DFT results

In–As bond oxidation in In(OH)2(H2O)-AsH2 (InAs model cluster) by aqueous HO2⁻, 3 further explicit waters, etchant at 1 mol/L, a second alternative to the lowest path found, multistep oxidation / PBE0-D3(BJ)/SMD//B3LYP-D4 (remark: this method missed its lab check; the metal has fewer neighbors than in many solids, so may react far more easily than its film; the metal may hold too few waters; ωB97M-V's barriers on metals are below measured ones) / Δ‡G at 25 °C (greatest increase from the reactants or any preceding local minimum) 112.5 kJ mol⁻¹
the aqueous oxidation of the Si-Si bond of SiH-Si at a corner of a ten-atom cage cut from silicon and capped with H, as on a (111) face (a cluster model of silicon) by H2O2 with F⁻, 3 further explicit waters, etchant at 1 mol/L, its parts already together, multistep oxidation / ωB97M-V/SMD//B3LYP-D4 (remark: this method missed its lab check) / Δ‡G at 25 °C (greatest increase from the reactants or any preceding local minimum) 103.1 kJ mol⁻¹ / common logarithm of the transition-state theory (TST) rate per bond per second with 1 molar pre-associated etchant at 25 °C -5.3
reaction of HF and H3O⁺ with Ge(GeH3)2(OH)-GeH3 in water breaking the Ge-Ge bond (cluster model of Ge), extra explicit H2O: 3, etchant: 1 M and preassociated, path: direct, adduct-free, not the lowest found / PBE0-D3(BJ)/SMD//B3LYP-D4 (remark: this method missed its lab check; ωB97M-V's barriers for Ge and SiGe are far above those from measured etch rates) / Δ‡G at 25 °C (greatest increase from the reactants or any preceding local minimum) 154.9 kJ mol⁻¹
aqueous cleavage of the Si-Ge bond of Si(OH)2-Ge on an edge of a ten-atom cage cut from silicon and capped with H, as on a (100) face, with Si elsewhere (a cluster model of SiGe) by HF2⁻, 3 additional explicit water molecules, 1 M etchant, associative mechanism / ωB97M-V/SMD//B3LYP-D4 (remark: this method missed its lab check; ωB97M-V's barriers for Ge and SiGe are far above those from measured etch rates) / Δ‡G at 25 °C (greatest increase from the reactants or any preceding local minimum) 39.1 kJ mol⁻¹ / common logarithm of the transition-state theory (TST) rate per bond per second in 1 molar etchant at 25 °C 5.9 / log10 of the bimolecular Eyring rate constant per bond (L mol⁻¹ s⁻¹, 25 °C, dilute limit) 5.9